Simulation summary

ωB97X-D3(BJ) gives gaseous SbMe2(OiPr)⁻ (doublet, anion of: isopropoxodimethylantimony) (remark: the ion is at best metastable) a Sb-C distance (center to ligand) of 2.164 Å, a Sb-O distance of 2.287 Å, a C-Sb-C angle of 95 degrees, a smallest C-Sb-O angle of 80 degrees and a largest C-Sb-O angle of 86 degrees.